Simulation summary

crystal	symmetry	system	theory	remark	result
SiH<sub>4</sub>* → SiH<sub>3</sub>* + H* on F-precovered, Si-terminated tetragonal WSi<sub>2</sub>(112) (16.9 F/nm²)	-	slab area 1.24 × 10⁻¹⁴ cm² per cell	harmonic transition-state theory on r²SCAN+rVV10//rev-vdW-DF2	the same calculation in rev-vdW-DF2 missed its lab check on clean surfaces' barriers; the surface itself rearranges; the layer rearranges into a lower form than its reference; the layer rearranges into a higher form than its reference, and a lower one may exist; the layer has a lower arrangement that the search missed; may include a further rebuilding of the surface	log10 of the backward rate constant in site⁻¹ s⁻¹ at 300 °C and unit coverages -2.2
bare NiSi(010), in the setting Pnma, whose b is the shortest axis	-	C atom (bonded to 3 H and N; one of 3 alike) of intact adsorbed NMe3, coverage 0.89 per nm²	RPBE ΔSCF on r²SCAN+rVV10 geometries	its lab check passed, but had no case like this; the thin slab distorts; the surface is metastable, as it has a lower form	E<sub>B</sub>(C 1s) (E<sub>F</sub> = 0, calibrated to one experimental line) 286.27 eV
reaction Ti(N(CH3)2)3* → Ti(N(CH3)2)2* + N(CH3)2* on Si/Ti-terminated C54-TiSi2(131) (axes a < b < c)	-	-	RPBE//rev-vdW-DF2	-	E<sub>a</sub> from the adsorbed reactant 1.05 eV
gaseous GaMe(dmae)	-	name: (2-dimethylaminoethoxo)(methyl)gallium	binary-encounter-Bethe (BEB) theory on G0W0 levels//ωB97X-D3(BJ)	not checked against measurements	electron-impact total ionization cross section (TICS) at 8 eV 0.292 Å²; electron-impact total ionization cross section (TICS) at 10 eV 0.756 Å²; electron-impact total ionization cross section (TICS) at 12 eV 1.66 Å²; electron-impact total ionization cross section (TICS) at 15 eV 3.63 Å²; electron-impact total ionization cross section (TICS) at 20 eV 8.22 Å²; electron-impact total ionization cross section (TICS) at 30 eV 15.0 Å²
loss of a C atom from CCHCCC* to the Al/Ru-terminated RuAl(110) surface, leaving CCHCC* + C*	-	-	RPBE//rev-vdW-DF2	not checked against measurements	reaction energy with each species adsorbed separately -0.45 eV
diamond cubic Si	Fd-3m	Ag on Si's site next to interstitial H, charge 0, spin 1, about C3v symmetry, nucleus: Si with 4 Si at 2.34 to 2.36 Å, 3.71 Å from the atom with the most spin, mean of 9 alike	r²SCAN on HSE06 geometries	not fully relaxed	site spin magnetisation (Voronoi-cell integration) 0.030 electrons
amorphous indium-zinc oxide (1:2 In:Zn)	-	Zn atom (bonded to 4 O; 3.83 Å from the defect) at an O vacancy (charge +2; the missing O was bonded to 3 In and 1 Zn; nearest metals In at 2.2 Å, Zn at 2.2 Å, In at 2.5 Å, In at 2.5 Å and Zn at 3.2 Å)	HSE06 on r²SCAN geometries	such values missed their lab check; a learned potential made the glass; includes a lasting rearrangement of the glass	⁶⁷Zn NMR quadrupolar coupling parameter C_Q 20.9 MHz
amorphous indium-zinc oxide (1:1 In:Zn)	-	In atom (bonded to 5 O; 2.09 Å from the defect) at an O vacancy (charge +2; the missing O was bonded to 1 In and 2 Zn; nearest metals Zn at 2.0 Å, In at 2.1 Å, Zn at 2.4 Å, Zn at 3.4 Å and Zn at 3.4 Å)	LAK on r²SCAN geometries	such values missed their lab check, which had only other elements; a learned potential made the glass; includes a lasting rearrangement of the glass	¹¹⁵In NQCC (C_Q) -201 MHz
B1 magnesium monoxide	-	S replacing O, charge +3, spin 1/2, about C1 symmetry, nucleus: O with 6 Mg at 2.10 to 2.17 Å, 2.84 Å from the atom with the most spin	DD-PBE0 on HSE06 geometries	this charge is never the stable one	isotropic ¹⁷O hyperfine constant A<sub>iso</sub> -13.7 MHz; ¹⁷O dipolar hyperfine coupling T (A∥ = a<sub>iso</sub> + 2T) -12.8 MHz; quadrupolar coupling constant χ of oxygen-17 1.46 MHz; site spin magnetisation (Voronoi-cell integration) 0.075 electrons
amorphous indium-zinc oxide (5:1 In:Zn)	-	H atom (neighbours Zn at 1.72 Å (which has 4 O), In at 2.05 Å (4 O); nearest O at 2.79 and 2.85 Å) at an O vacancy holding two H (charge 0; as two H on metals; the missing O was bonded to 2 In and 1 Zn; nearest metals Zn at 1.9 Å, In at 2.2 Å, In at 2.4 Å, Zn at 3.2 Å and In at 3.4 Å)	LAK on r²SCAN geometries	such values missed their lab check, which had only other elements; a learned potential made the glass; the structure isn't a minimum in HSE06	nuclear quadrupole coupling constant C_Q of ²H 0.040 MHz; η (EFG) 0.61
Co_i in amorphous MgAl<sub>2</sub>O<sub>4</sub>	-	charge state -1, averaged over the lowest-energy site in each cell	DFT-r2SCAN	this method missed its lab check; a learned potential made the glass	d<sub>min</sub>(Co–X), X = any neighbouring atom 2.16 angstrom
H<sub>3</sub>PO<sub>4</sub>-assisted aqueous Si–N bond hydrolysis at SiF<sub>2</sub>-NH in the cyclic silicon nitride cluster model SiF<sub>2</sub>NH(SiH<sub>2</sub>NH)<sub>2</sub>	-	associative pathway, 3 additional explicit waters, etchant concentration 1 mol/L	r²SCAN-D4/SMD//B3LYP-D4	this method missed its lab check	Gibbs energy ΔG of the 2-fold H-transfer transition state TS4 referenced to the separate reactants at 25 °C 11.8 kJ mol⁻¹; ΔG of adduct intermediate IM4 with respect to the separate reactants at 25 °C -41.8 kJ mol⁻¹; Gibbs energy of the fifth transition state relative to the separated reactants (Si-O breaks and 3 H transfers, 25 °C) 30.7 kJ/mol; ΔG for forming the fifth intermediate, an adduct, from the separate reactants at 25 °C 10.1 kJ mol⁻¹; free energy of the sixth TS referenced to infinitely separated reactants (H transfer) at 25 °C 10.4 kJ mol⁻¹; ΔG(INT6) vs. separated reactants (adduct, 25 °C) 1.7 kJ mol⁻¹
SiH<sub>3</sub>CH<sub>3</sub> on Si-terminated tetragonal MoSi<sub>2</sub>(112) in the presence of preadsorbed molybdenum (19.4 × 10¹⁴ atoms/cm²)	-	slab area 1.24 × 10⁻¹⁴ cm² per cell	rev-vdW-DF2	this method missed its lab check on clean surfaces; an adsorbed state may be short-lived; it may split as it lands	surface binding energy of the adsorbate, E<sub>b</sub> (negative if bound) -2.14 eV
Mo/o-ZrO<sub>2</sub>/Mo stack in short circuit ((001)-oriented Pca2_1 film, (110)-oriented metal)	-	8 cation planes thick, bcc Mo strained to fit the film, abrupt single-domain model, polarization counted from cubic fluorite, with 1/2 O added and 1/2 H added for each outermost cation at its top interface, polarized toward the top interface	RPBE on r²SCAN+rVV10 geometries	not checked against measurements	Φ<sub>n</sub>(top interface) − Φ<sub>n</sub>(stoichiometric top interface) -0.04 eV
amorphous SiO<sub>2</sub> structure of typical density obtained via bond-switching moves	-	one HF molecule, at one cell's bottleneck, in a ring of 7 Si and 7 O atoms, centred 2.38 Å from the nearest atom of the undisturbed glass, closest contact H to O 1.57 Å	PBE0-D3(BJ) on r²SCAN+rVV10 geometries	not checked against measurements; the glass is a bond-switching model	permeation barrier (highest point on the lowest-barrier path through the glass, relative to the free gas) -0.06 eV; diffusion activation energy E<sub>D</sub> (maximum along the most favourable pathway through the glass, measured from the most stable site) 0.44 eV
m-hafnium(IV) oxide	-	vanadium replacing Hf, charge 0, spin 1/2, about C1 symmetry, nucleus: Hf with 7 O at 2.04 to 2.24 Å, 3.39 Å from the atom with the most spin	r²SCAN on HSE06 geometries	-	site spin magnetisation (Voronoi-cell integration) 0.003 electrons
amorphous indium-zinc oxide (1:5 In:Zn)	-	O atom (bonded to 4 Zn; 3.37 Å from the defect) at an O vacancy (charge 0; the missing O was bonded to 1 In and 3 Zn; nearest metals Zn at 1.7 Å, Zn at 1.9 Å, Zn at 2.0 Å, In at 2.6 Å and Zn at 3.1 Å)	HSE06 on r²SCAN geometries	such values missed their lab check; a learned potential made the glass; it may ionize in a larger cell	oxygen-17 quadrupolar coupling C_Q -2.72 MHz
As substituting for Si at the coincidence interface of B20 CoSi(001) with two sheets of graphene	-	solute density one per 0.77 nm², 4:15 coincidence cell, 15° rotation, graphene strained by 0.8% and -3%	RPBE+D4	not checked against measurements; an idealized interface, with no sites tried inside the graphene; the interface was relaxed in a higher electronic state	minimum segregation energy over all sites, relative to a substitutional site in bulk CoSi (negative if bound) -1.50 eV
polar orthorhombic (Pca21) HfO<sub>2</sub> with Mg on 6.25% of the cation sites and compensating vacancies on 3.12% of the O sites	-	lattice-matched to the polar phase's (111) plane under -2% biaxial strain, own minimum-energy orientation, cation disorder from a single Hf<sub>30</sub>Mg<sub>2</sub>O<sub>62</sub> SQS	DFT-PBEsol	not checked against measurements	computed band-gap energy (counting any defect levels) 3.9 eV
Cl-covered GaN(0001), θ = 0.75 per top Ga atom	-	one impact of a neutral 25 eV Ar atom, incidence 0° from the normal, target 0.1 Å from the outermost atom, Cl, straight path 0.13 Å from Cl elevated 2.1 Å above the top and 0.40 Å from Ga at the top, T<sub>slab</sub> = 0 K, at the projectile's maximum-force instant	r²SCAN+rVV10 on r²SCAN geometries	not checked against measurements; one trajectory, not a mean	potential energy referenced to the undisturbed surface and a distant projectile 13.34 eV
gaseous RuFCl2	-	name: dichlorofluororuthenium	G0W0@ωB97X-D3(BJ)//ωB97X-D3(BJ)	not checked against measurements	binding energy of occupied level 1, counted from the highest, with levels of like energy grouped 10.0 eV; binding energy of occupied level 2, counted from the highest, with levels of like energy grouped 10.6 eV; binding energy of occupied level 3, counted from the highest, with levels of like energy grouped 10.9 eV; binding energy of occupied level 4, counted from the highest, with levels of like energy grouped 11.4 eV; binding energy of occupied level 5, counted from the highest, with levels of like energy grouped 11.6 eV; binding energy of occupied level 6, counted from the highest, with levels of like energy grouped 11.8 eV
NbOI<sub>2</sub>-structured monolayer TiOBr<sub>2</sub>	-	in a form with the cell's two metals shifted opposite ways, on the polar form's lattice	DFT-r2SCAN	not checked against measurements	E<sub>rel</sub> (reference: polar structure) 2.13 meV per 8-atom cell
cubic nickel monoaluminide (NiAl)	Pm-3m	step kink (step edge ∥ [1-11]) on the (110) surface, unreconstructed vicinal (10 7 -2) surface, kink spacing 11.6 Å, terrace width 8.5 Å, kink with 0.5 extra Al atoms relative to bulk and terraces	DFT-PBEsol	-	decrease in kink formation energy upon structural relaxation -29 meV; number of extra broken bonds per kink relative to the straight step (2.98 Å cutoff) 0.67
antipolar Pbca ZrO<sub>2</sub> co-doped with 12.5% Y and 6.25% Ge on the cation sublattice and charge-compensated by 3.12% vacancies on the O sublattice	-	cell and ions relaxed to zero stress, single Zr<sub>26</sub>Y<sub>4</sub>Ge<sub>2</sub>O<sub>62</sub> SQS cell	r²SCAN+rVV10	-	mean Y charge state from Bader partitioning, positive for electron loss 2.26 e; mean Zr charge state from Bader partitioning, positive for electron loss 2.68 e; mean Ge charge state from Bader partitioning, positive for electron loss 2.48 e; mean O charge state from Bader partitioning, positive for electron loss -1.35 e
rhombohedral barium metatitanate	R3m	Ag replacing Ba	r²SCAN with HSE06 band edges	this method missed its lab check	maximum stable charge state, q<sub>max</sub> 1 e; lowest stable net charge -1 e
gaseous MnCp(CO)2(NCMe)	-	name: (acetonitrile)dicarbonyl(cyclopentadienyl)manganese	binary-encounter-Bethe (BEB) theory on G0W0 levels//ωB97X-D3(BJ)	not checked against measurements	electron-impact total ionization cross section (TICS) at 50 eV 27.9 Å²; electron-impact total ionization cross section (TICS) at 70 eV 30.0 Å²; electron-impact total ionization cross section (TICS) at 100 eV 29.9 Å²; electron-impact total ionization cross section (TICS) at 200 eV 24.7 Å²; electron-impact total ionization cross section (TICS) at 500 eV 15.0 Å²; electron-impact total ionization cross section (TICS) at 1000 eV 9.25 Å²
initially bare Mo(110), then modified (added Cl: 10.7 per nm²)	-	recoil ejection of Cl from the surface, kick along the outward normal to the Cl atom, which has 1 Cl-Mo bond to the surface and is outermost, 0.84 nm² cell at 0 K	r²SCAN molecular dynamics	this method missed its lab check on differences between elements' cohesive energies; the fragment may still share charge with the slab where its flight was stopped	recoil energy threshold 3.33 eV; threshold recoil energy as a multiple of the removal energy without relaxation 1.00
Si-H oxidation in Si(SiH<sub>3</sub>)<sub>2</sub>F-H by H<sub>2</sub>O<sub>2</sub> with HCl in water (Si cluster model)	-	3 more explicit waters, c(etchant) = 1 mol/L, etchant preassembled, oxidation in multiple steps	LC-ωPBE-D3(BJ)/SMD//B3LYP-D4	this method missed its lab check; in ωB97M-V/SMD it lies below a neighboring minimum, so is no barrier from that side	free energy of TS1 (Si–O formation with H transfer) relative to the isolated reactants at 25 °C 57.0 kJ mol⁻¹
a-InGaZnO<sub>4</sub> cooled at a rate of 3 × 10¹² K/s	-	Zn atom (bonded to 5 O at 1.92 to 2.17 Å), non-defective cell, melt-quench realization 6	DFT-r2SCAN	such values missed their lab check; a learned potential made the glass; the sign means little, as η is near 1	⁶⁷Zn NMR quadrupolar coupling parameter C_Q -14.2 MHz; η (EFG) 0.92
rutile germanium(IV) oxide	-	Ga–As complex (Ga<sub>Ge</sub>–As<sub>Ge</sub>), charge 0, atom: As with 6 O at 1.80 to 1.87 Å, part of the defect	PBEsol ΔSCF on r²SCAN geometries	such values missed their lab check	As 3d core-level binding energy shift relative to substitutional As on the Ge site in charge state +1 -0.43 eV
aqueous conversion of [Ru(H2PO4)(OH)3(H2O)2] (octahedral, triplet, ligand bound by 1 phosphoryl O, protonated at phosphoryl O ×2) to [Ru(H2PO4)(OH)3(H2O)] (trigonal bipyramidal, singlet, ligand bound by 1 phosphoryl O, protonated at phosphoryl O ×2)	-	balanced by liquid water; ligand, in any protonation state: phosphate	LC-ωPBE-D3(BJ)/SMD//B3LYP-D4 with no outer waters	not checked against measurements	standard-state Gibbs free energy change (25 °C) 5.6 kJ mol⁻¹
carbon dangling bond with three silicon back bonds near the interface between SiO<sub>2</sub> and the polar surfaces of 4H-SiC	-	0.8 Å into the 4H-SiC from interface 2, the C face, (000-1), of 4H-SiC against SiO2, total charge 0, reaction: C-H + H2O → C-OH + H2	r²SCAN+rVV10	one path at one site in one model; a lower spin state wasn't relaxed; not checked against measurements	energy of the transition state with respect to a lone neutral passivated site and a free H<sub>2</sub>O molecule 5.41 eV